Crystal; Symmetry; Case; Method; Energy per atom referenced to the R3m-ordered phase with 14% unlike pairs [meV per atom]
Ga4Al3As7; R3m, no. 160; ordered R3m structure with 43% unlike-atom pairs; PET-MAD-S 1.6+D3(BJ) (machine-learned potential); 1.018
Zn7S4Se3; R3m; R3m order with 29% unlike pairs; PBEsol; 0.094